Simulation summary

Within r2SCAN+D3(BJ), Ga4Te3Se [P3m1] is found to have a cell length a of 3.997 Å and a cell parameter along the c axis of 16.80 Å.